Compound; System; Functional; Remark; Result
Si(001)–HfO₂ interface; "O atom (bonded to 2 Hf at 1.90 to 2.03 Å with an angle of 127°; 4.1 Å from the defect's centre; 2.4 Å into the amorphous HfO2 from the interface) at an O vacancy (charge +1; spin moment 1 μB; 3.2 Å into the amorphous HfO2 from the interface) in a stack"; HSE06 ΔSCF; "atoms' shifts narrowly missed their lab check; one small model of the interface; the mean of any spin-split line; not converged with the cell's size"; core-level O 1s binding-energy shift (relative to the mean line inside the amorphous HfO2 without the defect) 0.15 eV
InGaZnO₄ (amorphous); O atom (of those within 4 Å) whose 1s level changes most at interstitial H (charge -1); LAK ΔSCF on r²SCAN geometries; "not checked against measurements; a learned potential made the glass; without the cell's charged background, about 0.2 eV higher per unit of positive charge; some sites aren't minima in HSE06; some sites include a lasting rearrangement of the glass; most sites probably have a lower form"; "core-level O 1s binding-energy shift (relative to its element's mean in the defect-free film, mean over the 4 sites where it's bonded to 1 In and 2 Ga) 0.31 eV; core-level O 1s binding-energy shift (relative to its element's mean in the defect-free film, mean over the 5 sites where it's bonded to 1 In, 1 Ga and 1 Zn) -0.35 eV"